Calculated properties

Crystal, Space group, Theory, Volume [Å^3/atom]
monoclinic Cd4SnSiO8, "C2/m, monoclinic", SevenNet-0 (machine-learned potential), 13.5